HSE06 predicts that the P-on-C substitutional center near the interface of SiO2 with the polar basal planes of 4H-SiC (Si-coordinated site (CN = 4) in 4H-SiC, d = 1.2 Å from interface 1, (0001) Si face in contact with SiO2) (remark: one site in one model; one charge is only metastable; includes a wider rearrangement of the stack; its depth differs with its charge; this method missed its lab check) has a transition level above valence band of 4H-SiC (+1/-1) of 3.61 eV, a transition level below conduction band of 4H-SiC (+1/-1) of -0.47 eV, a transition level above valence band of amorphous SiO2 (+1/-1) of 5.77 eV and a transition level below conduction band of amorphous SiO2 (+1/-1) of 1.70 eV.